triclinic Zn2Hf3Ta2O13 (space group P-1) by HSE06 -> calculated bandgap 4.8 eV
monoclinic NiCrO(AsO4) (space group C2/c) by r²SCAN+U -> calculated bandgap 2.0 eV
tetragonal CsAlTe2 (space group I-42d) by HSEsol -> calculated direct band gap 3.03 eV, calculated band gap including spin-orbit coupling 2.87 eV, density 4.48 g/cm^3, signed distance to the hull of all other phases (positive above) 56 meV/atom
cubic Cs2NaMoF6 (space group Fm-3m) by r²SCAN+U (remark: the magnetic order is undecided) -> largest local moment 1.76 Bohr magnetons, magnetisation μ0M 0.20 T, E(lowest non-FM order) − E(FM) 0.0 meV per magnetic atom